Computed values

At the HSE06 level, NaLa2TaO6 (space group P2_1/c) (-1.5% biaxial (001) strain at constant perpendicular cell length) shows a calculated min. direct gap of 5.902 eV, a strain energy of 6.197 meV/atom and an average of the two in-plane principal stresses (tension taken as positive) of -4.501 GPa.